With scalar-relativistic r2SCAN, we obtain for a two-atom system of uncharged O and Re in free space (lowest state found, positive when the dipole vector (− to +) points toward Re) an electric dipole moment μ(r = 1.1 Å) of -2.26 D, an electric dipole moment μ(r = 1.2 Å) of -1.24 D, an electric dipole moment μ(r = 1.3 Å) of -0.36 D, an electric dipole moment μ(r = 1.4 Å) of 0.39 D and an electric dipole moment μ(r = 1.5 Å) of 1.05 D.
With rev-vdW-DF2, we obtain for Sb substitutional at the S site of freestanding single-layer 1T-SnS2 (remark: a lower bound, as the guest's own compounds aren't counted; not checked against measurements) an E_form (neutral, Sn-rich, solid Sb reservoir) of 1.56 eV and an E_form (neutral, S-rich, solid Sb reservoir) of 2.12 eV.
With r2SCAN+rVV10 on rescaled rev-vdW-DF2 geometries, we obtain for Ti substituting for one Sc atom in the outermost atomic layer of Sc-terminated ScSi(010) (axes c < a < b) (remark: the same calculation in rev-vdW-DF2 missed its lab check on pure metals) an E_sub (Ti replacing Sc, solid Ti and Sc as references) of 0.87 eV and an E_seg (vs. equivalent site 4.8 Å deep, negative when this site is preferred) of 0.36 eV.
With HSE06 ΔSCF on r2SCAN geometries, we obtain for the Na-In pair (Na_{i}–In_{Si}) in diamond cubic silicon (Fd-3m) (charge 0, atom: Na with 9 Si at 2.54 to 2.81 Å and 1 In at 2.59 Å, part of the defect) (remark: such values missed their lab check, which had only other elements; one k-point can split like atoms by about 0.3 eV) a Na 1s binding energy minus that of interstitial sodium in charge state +1 of -0.48 eV.
Calculations on the Hf self-interstitial (Hf_{i}) in monoclinic hafnium oxide (P2_1/c) (charge +3, spin 1/2, about C1 symmetry, nucleus: O with 4 Hf at 2.04 to 2.22 Å, 2.04 Å from the atom with the most spin) with DD-PBE0 on HSE06 geometries yield a ¹⁷O A_iso of -0.37 MHz, a ¹⁷O anisotropic hfi parameter (A∥ − a)/2 of -3.96 MHz and a ∫(ρ↑ − ρ↓) dV over the atom's Voronoi cell of 0.032 electrons.
Calculations on the gas-phase reaction Ru(C2H5)Cp(CO)2 + Si(OH)(NH2)3 → Ru(OSi(NH2)3)Cp(CO)2 + C2H6 (second reactant: a molecular model of a silanol on nitride; surface modeled: silicon nitride) with ωB97X-D3(BJ) yield a first reactant's reacting Ru–C bond length of 2.13 angstrom, a Mayer bond order of the first reactant's reacting ruthenium–carbon bond of 0.91, a Hirshfeld atomic charge on ruthenium in reactant 1 of 0.33 e, a H–O bond length (reacting bond, second reactant) of 0.96 angstrom and a MBO(H–O) for the reacting bond in the second reactant of 0.94.
Calculations on the gas-phase dissociation Zn(NHMe)⁺ → Zn⁺ + NHMe with ωB97M-V//ωB97X-D3(BJ) (remark: not checked against measurements; a ground state's spin is unsure; the ion is at best metastable) yield a reaction energy for dissociation at 0 K of 2.32 eV.
With r2SCAN with half a core hole, we obtain for an O atom (neighbours Ga at 1.89 Å (which has 4 O), In at 2.12 Å (6 O), Zn at 2.17 Å (4 O), In at 2.19 Å (5 O); 2.78 Å from the defect) at an O vacancy (charge 0; the missing O was bonded to 1 In, 1 Ga and 2 Zn; nearest metals In at 1.7 Å, Zn at 1.9 Å, Zn at 2.1 Å, Ga at 2.6 Å and In at 3.3 Å) in a-InGaZnO4 (broadening of 1 eV, energy axis shifted so the ZnO peak matches experiment) (remark: such values missed their lab check; a learned potential made the glass) an O K-edge XANES onset energy at σ = 0.25 Mb of 532.08 eV, a spectral centroid E_c of the oxygen K-edge absorption in the range 528 to 548 eV of 538.72 eV, a location of the 1st of 2 maxima in the O K-edge absorption cross-section of 534.0 eV and an O K-edge NEXAFS peak energy (2nd peak out of 2) of 538.6 eV.
Calculations on MoOF adsorbed on Mo(111) with optB88-vdW//rev-vdW-DF2 (remark: the same calculation in rev-vdW-DF2 missed its lab check) yield an adsorption energy (negative values indicate binding) of -6.46 eV and an energy of formation from Mo(s), HF(g), H2O(g) and H2(g) of -3.22 eV.
With r2SCAN ΔSCF on r2SCAN+rVV10 geometries, we obtain for a C atom (in CH3; bonded to 3 H, and to Si of the surface) of reacted AlMe3 (split into C2H6Al (on Ge and Si) and CH3 (on Si)) on pristine Si0.5Ge0.5(100) with buckled dimers in a p(2×2) arrangement (θ = 0.82 nm⁻²) (remark: not checked against measurements; one random arrangement of the alloy; other products may be lower) a C 1s photoelectron binding-energy shift ΔE_b, taking C bonded to 3 H and Al in gaseous (CH3)3Al as zero of -0.61 eV, an initial-state component of the C 1s chemical shift with respect to C with one Al and 3 H neighbours in trimethylaluminium vapour of 1.44 eV and a final-state (screening) part of the C 1s shift (relative to C bonded to 3 H and Al in gaseous AlMe3) of -2.05 eV.
With r2SCAN-D4/SMD//B3LYP-D4, we obtain for HBr-induced rupture of the Zn–O bond of Zn(OH)(H2O)2–OZn(OH)(H2O)2 in aqueous medium (cluster representing an oxide of In, Ga, Zn or Sn, like IGZO or ITO) (extra explicit H2O: 3, etchant: 1 mol/L, preassociated, pathway: metal binds incoming ligand first) (remark: this method missed its lab check; the metal has fewer neighbors than in many solids, so may react far more easily than its film; the metal may hold too few waters; ωB97M-V's barriers on metals are below measured ones; forms with a further bridge, which can be much lower, were left out) a maximum Gibbs energy rise from the reactants or any minimum to a later transition state at 25 °C of 36.1 kJ mol⁻¹ and a log10 of the per-bond transition state theory rate in s⁻¹ at 25 °C with 1 M preformed etchant complex of 6.5.
Calculations on gaseous SnMe2(NMe2) (name: (dimethylamido)dimethyltin) with ωB97M-V//ωB97X-D3(BJ) (remark: not checked against measurements) yield a vertical ionisation energy (VIE) of 6.84 eV, an adiabatic ionization potential of 6.01 eV, an EA_v of 1.07 eV, an adiabatic EA of 1.71 eV and a VDE of the anion of 2.35 eV.
Calculations on the reaction [C4H7O2]* + Hf(NMe2)4 → NMe2* + [C4H7O2]Hf(NMe2)3 (Hf(NMe2)4 = tetrakis(dimethylamido)hafnium) at a full inhibitor layer of butanoic acid (bound by nPrCOOH + OH* → C4H7O2* + H2O; 3.4 per nm²), less one molecule per cell, on amorphous SiO2 with 4.1 OH per nm² (1.45 nm² cell) with rev-vdW-DF2//r2SCAN+rVV10 (remark: not checked against measurements; one patch of a glass that a learned potential made; the by-product is still bonded; the slab has a lower form) yield a reaction energy to the intermediate prior to byproduct loss, referenced to infinitely separated reactants of -0.11 eV.
Calculations on an O atom (bonded to 2 Si at 1.63 to 1.65 Å with an angle of 132°; 3.3 Å from the defect's centre; 1.8 Å into the amorphous SiO2 from the interface) at an O vacancy (charge 0; 0.3 Å into the Si0.75Ge0.25 from the interface) in a stack of film of SiO2 on (001) Si0.75Ge0.25 fully strained to Si with HSE06 ΔSCF (remark: atoms' shifts narrowly missed their lab check; one small model of the interface; the alloy is an ordered stand-in) yield an O 1s chemical shift relative to the same atom in the absence of the defect of 0.03 eV.
With PBE0-D3(BJ)//ωB97X-D3(BJ), we obtain for the gas-phase dissociative ionization e⁻ + SiH3F → SiH3⁺ + F + 2 e⁻ (remark: not checked against measurements) a thermochemical threshold at 0 K of 14.40 eV.
With PBE0-D3(BJ)//ωB97X-D3(BJ), we obtain for the gas-phase dissociation ZnH(SiMe3) → ZnH + SiMe3 (remark: not checked against measurements) a bond dissociation energy (BDE) at 0 K of 2.75 eV.
With ωB97X-D3(BJ), we obtain for gaseous AgCl(C2H4)⁺ (doublet, cation of: chloro(ethylene)silver) a zero-point energy of 1.478 eV, a smallest harmonic wavenumber of 50 cm^-1 and a highest harmonic frequency of 3257 cm^-1.
Calculations on isolated titanium adatom on an unsupported 2H-MoS2 monolayer with r2SCAN+rVV10+SOC (remark: such values missed their lab check) yield a (+1/+2) double donor level above the valence band of 0.06 eV, a (+1/+2) double donor level below the conduction band of 1.67 eV, a (+2/+1) transition level referenced to vacuum of -6.07 eV, a (0/+1) donor level above the valence band of 0.54 eV, a donor ionization energy (0/+1) of 1.19 eV and a (+1/0) transition level referenced to vacuum of -5.59 eV.
Calculations on the second transition state of HF-aided water attack on the SiO2 model cluster Si(OSiH3)2F-OSiH3 in aqueous solution (Si–O cleavage pathway) (3 further explicit waters, etchant at 1 mol/L, associative path; at this point: Si-O breaks and 3 H transfers) with ωB97M-V/SMD//B3LYP-D4 yield a WBI of the Si–O bond to the leaving group of 0.48, a partial charge on the central Si from IAO population analysis of 1.92 e and a charge of the departing O atom in the intrinsic atomic orbital basis of -0.95 e.
Calculations on an In atom (bonded to 4 O; 3.48 Å from the defect) at interstitial H (charge +1; as a hydroxyl; nearest metals Ga at 2.5 Å, In at 2.5 Å, In at 2.5 Å, Zn at 2.7 Å and In at 3.3 Å) in amorphous In-Ga-Zn oxide (In:Ga:Zn = 4:1:1) with r2SCAN meta-GGA (remark: not checked against measurements; a learned potential made the glass; without the cell's charged background, about 0.2 eV higher per unit of positive charge; with the core hole its sign may differ) yield an initial-state In 1s binding energy relative to the average for indium in the defect-free film of -0.10 eV and an initial-state In 1s core-level binding energy shift relative to the same atom in the defect-free structure of 0.16 eV.
With r2SCAN+rVV10, we obtain for one CH4 molecule in hydrogenated amorphous silicon carbide (a-SiC:H, 42 at.% H, Si40C44H60 cell) (site of lowest insertion energy in one supercell, nearest atom of the unperturbed glass 2.24 Å from its center, tightest contact H–H 2.03 Å, thermal motion neglected) (remark: the glass is a bond-switching model) a rigid-host harmonic ω_max of the guest of 3200 cm^-1, a 2nd highest harmonic normal-mode frequency of the gas species with the glass network fixed of 3180 cm^-1, an ω_harm of the guest (3rd highest mode, fixed host) of 3150 cm^-1, a harmonic wavenumber ν̃ of the 4th highest guest mode in a rigid glass matrix of 3040 cm^-1, a harmonic wavenumber ν̃ of the 5th highest guest mode in a rigid glass matrix of 1540 cm^-1 and a harmonic wavenumber ν̃ of the 6th highest guest mode in a rigid glass matrix of 1530 cm^-1.
Calculations on N on Si's site with added H near the interface of Al2O3 on Si(001) (3.5 Å into the Si from interface 1, the upper (001) face of Si against Al2O3) with HSE06 hybrid DFT (remark: one site in one model; shallow levels aren't counted; the passivant doesn't stay bonded at the defect) yield a thermodynamically stable charge state across the entire band gap of Si of 0.00 e.
With rev-vdW-DF2, we obtain for a single Ni adatom on bare AlN(10-10) (remark: the same calculation in r2SCAN+rVV10 missed its lab check on metal adatoms; the program warned about an electronic state; functionals disagree on its spin) an E_ad, free-atom reference (negative for exothermic adsorption) of -3.012 eV.
Calculations on CrBr2⁻ formation by electron attachment to gas-phase CrOBr2 with loss of a neutral oxygen atom with PBE0-D3(BJ)//ωB97X-D3(BJ) (remark: not checked against measurements) yield a thermochemical threshold at 0 K of 1.65 eV.
Calculations on the reaction SiH3* + H* → SiH2* + H2(g) (elimination from an adsorbed fragment; the group's H leaves with the other site's H) at two neighbouring top atoms (C-SiH3 and C-H) on (000-1)-oriented 4H-SiC with an otherwise H-saturated surface (0.98 nm² surface cell) with r2SCAN+rVV10 yield a H-H distance at the transition state (a bond that the reaction forms) of 0.90 Å, a saddle-point distance R(Si···H) of the bond broken in the reaction of 1.82 angstrom, a saddle-point distance R(C···H) of the bond broken in the reaction of 1.74 angstrom and a TS imaginary frequency (lower bound) of 1126 cm^-1.
Calculations on one Bi atom on suspended single-layer 1H-TaS2 with two vertically aligned S vacancies, one per face with rev-vdW-DF2 (remark: the same calculation in r2SCAN+rVV10 missed its lab check) yield a maximum binding energy over all sites, relative to the free atom (positive = bound) of 3.32 eV, a transition-state energy relative to the isolated atom, for passage through the sheet of -1.25 eV, an E_f at the lowest-energy site (μ_Bi = bulk Bi) of -0.54 eV, a saddle-point energy for Bi permeation through the sheet, relative to bulk Bi of 1.53 eV, a lowest-energy-site energy with respect to an adatom on the pristine monolayer of -0.95 eV and a transition-state energy for passing through the sheet, relative to an adatom on the pristine sheet of 1.12 eV.
With ωB97X-D3(BJ), we obtain for the pre-reactive complex of the abstraction IrH(CO)4 + OH → Ir(CO)4 + H2O in the gas phase (multiplicity: doublet) an iridium–hydrogen distance for the bond that the reaction cleaves of 1.61 angstrom, a MBO of the Ir–H bond that breaks in the reaction of 0.78, a d(O–H) for the bond formed by the reaction of 3.08 angstrom and an O–H Mayer BO (bond made in the reaction) of 0.00.
With HSE06 on r2SCAN geometries, we obtain for an O atom (bonded to 2 In and 1 Ga; 3.67 Å from the defect) at interstitial H (charge -1; as a hydroxyl; nearest metals Zn at 2.1 Å, Zn at 2.3 Å, Ga at 2.3 Å, In at 2.7 Å and In at 3.0 Å) in amorphous In-Ga-Zn-O (In:Ga:Zn = 2:1:1) (remark: such values missed their lab check; a learned potential made the glass; it may ionize in a larger cell; metals trap two of the electrons, and in HSE06 such forms are almost never as stable as charge +1) a NQCC C_Q for ¹⁷O of -3.68 MHz.
Calculations on an O atom (neighbours Ga at 1.86 Å (which has 3 O), In at 2.09 Å (5 O), In at 2.43 Å (6 O); 2.89 Å from the defect) at interstitial H (charge -1; as H on metal; nearest metals Ga at 1.5 Å, Ga at 3.0 Å, In at 3.0 Å, Ga at 3.1 Å and Ga at 3.2 Å) in a-In-Ga-O (cation ratio In:Ga = 3:1) with r2SCAN meta-GGA (remark: such values missed their lab check; a learned potential made the glass; usually not the lowest form at this charge) yield a NQCC C_Q for ¹⁷O of 5.77 MHz and a quadrupole asymmetry parameter η of 0.72.
With RPBE//rev-vdW-DF2, we obtain for the reaction cyclo[CH2CH2CH2CH2CH]* → cyclo[CH2CH2CH2CHCH]* + H* on Co/Si-terminated CoSi2(110) a forward activation barrier from the adsorbed reactant of 0.66 eV.
Calculations on gaseous HfEt(NMe2)3⁺ (doublet, rearranged, cation of: tris(dimethylamido)(ethyl)hafnium) with ωB97X-D3(BJ) yield a net Hirshfeld charge on the Hf atom of 0.71 e and a Hirshfeld spin on Hf of -0.01.
Calculations on the etch step *AlF2 + HCl(g) → *AlF2-Cl + H (on 1 O) (HCl splitting its H-Cl bond) on amorphous Al2O3 slab carrying 7.2 F atoms per nm² of surface (initial bonded neighbors of the site's Al atom: F 1.65 Å, F 1.72 Å, O 1.79 Å, O 1.82 Å, 1.11 nm² slab cell) with transition-state theory on rev-vdW-DF2//r2SCAN+rVV10 (remark: not checked against measurements; one patch of a glass that a learned potential made; one site of one small amorphous model; the surface is metastable, as it has a lower form) yield a log₁₀ of the barrier-crossing rate (s⁻¹ per free site) from the gas phase at 250 °C and 1 Torr of 0.1, a log₁₀ of the barrier-crossing rate (s⁻¹ per free site) from the gas phase at 600 °C and 1 Torr of 1.1, a decadic logarithm of the barrier-crossing rate constant in s⁻¹ from the adsorbed state at 25 °C of -1.6, a decadic logarithm of the barrier-crossing rate constant in s⁻¹ from the adsorbed state at 250 °C of 4.4 and a decadic logarithm of the barrier-crossing rate constant in s⁻¹ from the adsorbed state at 600 °C of 7.6.